{"compound": "Si dangling bond back-bonded to three O atoms near the SiO2/Si(001) interface", "system": "3.1 Å into the amorphous SiO2 from interface 1, total charge 0, reaction: Si-H → bare Si + H on a nearby anion", "method": "HSE06", "remark": "one path at one site in one model; this method missed its lab check", "forward activation energy [eV]": 3.58, "energy of the transition state relative to the final state [eV]": 1.12, "energy of the final state relative to the initial state [eV]": 2.46}